formula, symmetry, case, functional, remark, result
Nb6MoRu, I4/mmm, -, r²SCAN+rVV10, -, net moment 0.00 μB per atom
Co1 Fe2 Ge1, F-43m, -, "phonons alone in PBEsol, with the spins held in order, at 300 K", -, phonon-limited mean free path of electrons at 300 K 10.8 nm; phonon-limited resistivity at 300 K 12.67 μΩ cm
Al1 Ga1 Mg1 S4, I-4, gap: HSE06, the Bethe-Salpeter equation (on r²SCAN's bands), -, binding energy of the lowest singlet exciton by the Bethe-Salpeter equation 0.349 eV; height of the first bright exciton above the lowest singlet 0.000 meV; separation of the lowest singlet from the first that isn't dark 0.000 meV; total oscillator strength of the first bright exciton 1.90 per nm³; best-polarised oscillator strength of the first bright exciton 5.7 per nm³
strontium bismuth titanate, I4/mmm, -, r²SCAN with independent particles and HSE06's gap, -, Abbe number 20.0; spread of the onset of absorption between polarisations 0.14 eV; electronic permittivity by independent particles 5.94; limiting solar efficiency of a film 500 nm thick 0.2 %; absorption coefficient at 589 nm 0.00 per μm
YO, Fm-3m, -, DFT (r2SCAN), -, volume 13.8 Å³ per atom
barium indium tantalate, Fm-3m, -, DFT (r2SCAN), -, lattice thermal conductivity along a at 300 K by the Boltzmann equation in r2SCAN 6.65 W/(m K); lattice thermal conductivity along b at 300 K by the Boltzmann equation in r2SCAN 6.65 W/(m K); lattice thermal conductivity along c at 300 K by the Boltzmann equation in r2SCAN 6.65 W/(m K); free path beyond which half of the heat is carried at 300 K by the Boltzmann equation in r2SCAN 13.9 nm; mean lattice thermal conductivity with one isotope of each element at 300 K by the Boltzmann equation in r2SCAN 6.69 W/(m K); share of the heat-carrying phonons' scattering that is by four-phonon collisions at 300 K by the Boltzmann equation in r2SCAN 14.0 %
La2 Rh4 Zn3, Cmce, -, DFT (r2SCAN), -, net moment 0.00 μB per atom
calcium pyroniobate, P-1, temperature: 300, hybrid DFT (HSE06), -, lattice thermal conductivity in its best direction at 300 K by the Boltzmann equation in HSE06 3.44 W/(m K); mean lattice thermal conductivity with one isotope of each element at 300 K by the Boltzmann equation in HSE06 2.50 W/(m K); share of the heat-carrying phonons' scattering that is by four-phonon collisions at 300 K by the Boltzmann equation in HSE06 10.6 %; free path beyond which half of the heat is carried at 300 K by the Boltzmann equation in HSE06 14.5 nm; lattice thermal conductivity along a at 300 K by the Boltzmann equation in HSE06 2.52 W/(m K); lattice thermal conductivity along b at 300 K by the Boltzmann equation in HSE06 3.26 W/(m K)
P3 Sr1, C2/m, -, DFT (r2SCAN), -, density 3.34 g/cm³; energy above competing phases -34 meV/atom; cohesive energy 3.77 eV/atom
(101)-oriented Ir3 Si1 surface, I4/mcm, -, DFT (r2SCAN), -, surface energy 2.46 J/m²
Ni1 Ta3 Ti4, Im-3m, -, DFT (r2SCAN), -, density 10.05 g/cm³; energy above competing phases 173 meV/atom; cohesive energy 5.84 eV/atom; states at Fermi level 1.32 per eV per atom
TiGeO4, Cmmm, -, r²SCAN with independent particles and HSE06's gap, -, Abbe number 23.2; spread of the onset of absorption between polarisations 0.57 eV; electronic permittivity by independent particles 4.81; limiting solar efficiency of a film 500 nm thick 0.9 %; absorption coefficient at 589 nm 0.00 per μm
Hf2ZrGe2, P4/mbm, -, "Ziman's formula (on r²SCAN's electron-phonon coupling, with PBEsol's spin-orbit correction)", -, "rise of the phonon-limited resistivity with temperature at 300 K in r2SCAN, with any correction for spin-orbit coupling 0.359 % per K"
calcium stannate, Pnma, -, "a photodiode's simulation (drift-diffusion, with HSE06's gap and AMSET on r²SCAN's bands)", -, photodiode bandwidth 8.88 GHz; bandwidth-efficiency product 8.88 GHz; saturation current density 1722.6 A/cm²; quantum efficiency at 266 nm 100 %
Ag1 As2 In3 Te2, P-4m2, temperature: 300, Boltzmann equation in the hybrid HSE06, -, "mean width of the phonons, as a share of their frequency, at 300 K by the Boltzmann equation in HSE06 2.42 %; share of the lattice thermal conductivity that is tunnelling between modes at 300 K by the Boltzmann equation in HSE06 2.42 %"
ordered Mg0.5Hg0.5Te, I-42d, temperature: 300, DFT-PBEsol, -, lattice thermal conductivity in its best direction at 300 K by the Boltzmann equation in PBEsol 0.93 W/(m K); mean lattice thermal conductivity with one isotope of each element at 300 K by the Boltzmann equation in PBEsol 0.92 W/(m K); share of the heat-carrying phonons' scattering that is by four-phonon collisions at 300 K by the Boltzmann equation in PBEsol 33.4 %; free path beyond which half of the heat is carried at 300 K by the Boltzmann equation in PBEsol 53.3 nm; lattice thermal conductivity along a at 300 K by the Boltzmann equation in PBEsol 0.91 W/(m K); lattice thermal conductivity along b at 300 K by the Boltzmann equation in PBEsol 0.91 W/(m K)
alpha-silver orthovanadate, -, -, hybrid DFT (HSE06), -, calculated least direct gap 2.64 eV; density 5.91 g/cm³; energy above competing phases -37 meV/atom
(112)-oriented Ge1 Ta2 surface, Pnma, -, DFT (r2SCAN), -, surface energy 2.19 J/m²
ordered GaSb0.125As0.875, P-42m, -, r²SCAN+rVV10, -, energy of formation -0.40 eV per atom
ordered Mg0.25Cd0.5Zn0.25O, Imma, -, "derived from AMSET without the carriers' screening of phonons (r²SCAN's bands fitted to HSE06's, with spin-orbit coupling), and from the phonons' Boltzmann equation (r²SCAN)", -, peak figure of merit with holes at 900 K for the lattice scaled from 300 K 0.63
alpha-tin selenide, -, -, ensemble Monte Carlo (on r²SCAN's valleys corrected by HSE06), with couplings borrowed from higher states, drift velocity of electrons at 100 kV/cm 0.57 10⁷ cm/s
Cd4ZnTe5, R3m, -, r²SCAN's bands fitted to HSE06's (with spin-orbit coupling), -, "band gap of the bands used, in HSE06 with spin-orbit coupling, negative for an overlap 1.29 eV"
LaNiSi2, Cmcm, -, DFT (r2SCAN), -, root-mean-square Fermi velocity 5.44 10⁵ m/s; plasma frequency along a 4.51 eV; plasma frequency along b 3.29 eV; plasma frequency along c 4.91 eV
ordered AgGaTe1.5Se0.5, C2, temperature: 450, r²SCAN+rVV10, -, lattice thermal conductivity in its best direction at 450 K by the Boltzmann equation in r2SCAN 0.71 W/(m K); mean lattice thermal conductivity with one isotope of each element at 450 K by the Boltzmann equation in r2SCAN 0.68 W/(m K); share of the heat-carrying phonons' scattering that is by four-phonon collisions at 450 K by the Boltzmann equation in r2SCAN 33.0 %; free path beyond which half of the heat is carried at 450 K by the Boltzmann equation in r2SCAN 11.4 nm; lattice thermal conductivity along a at 450 K by the Boltzmann equation in r2SCAN 0.67 W/(m K); lattice thermal conductivity along b at 450 K by the Boltzmann equation in r2SCAN 0.69 W/(m K)
N1 Ti1 V2, P4/nmm, -, DFT (r2SCAN), -, energy of formation -1.01 eV per atom
antiperovskite Sr3SnO, -, -, DFT (r2SCAN), -, net moment 0.00 μB per atom
Ba2Sn2Bi, P4/mbm, -, r²SCAN+rVV10, -, shear modulus 18 GPa; Young's modulus 46 GPa
osbornite (titanium nitride), -, -, "r²SCAN+DMFT at 600 K with no U on the anions, paramagnetic, from the conductivity under 0.5 eV", -, plasma energy of the conductivity under 0.5 eV by DMFT 7.24 eV
Ir3 Ti4 W1, Im-3m, -, DFT (r2SCAN), -, energy of formation -0.79 eV per atom
Ba4 O12 Sn3 Ti1, P4/mmm, -, DFT (r2SCAN), -, volume 13.8 Å³ per atom
As3 Sb1 Se6, P21/m, -, strained cells' stresses (r²SCAN+rVV10), -, "longitudinal modulus, as AMSET was given it 42 GPa"
Ba4Cu2O7, C2/m, -, r²SCAN+U, -, net moment 0.00 μB per atom